First-principles data

Formula; Space group; Case; Functional; Remark; Effective phonon energy (charge +1, along the +1/0 configuration coordinate) [meV]; Relaxation energy (charge 0, from the geometry of charge +1) [eV]; Huang Rhys factor (charge 0, from the geometry of charge +1); Effective phonon energy (charge 0, along the +1/0 configuration coordinate) [meV]; Emission width at 0 K (electron capture at charge +1) [eV]
monoclinic hafnium oxide; P21/c, monoclinic; Pd substitutional on Hf (Pd_Hf), overall spin moment 1 μB when the defect charge is +1, 0 μB when it is 0; r²SCAN; "one charge would lose its carrier to a band; such values missed their lab check"; 19; 0.73; 19; 28; 0.47